At the r²SCAN level, tetragonal AgAl17O32Zn6 (P-42m) shows a magnetic moment of 0.00 μB/atom.
At the r2SCAN+rVV10 level, K6Ga13Ge13As8 (F-43m) shows a formation energy from the elements of -0.29 eV/atom.